Simulation summary

We ran r²SCAN on Ba2SiSe3S (P2_1) and found that its mixing enthalpy with respect to P21/m Ba2SiSe4 and P21/m Ba2SiS4 is -5.387 meV atom⁻¹.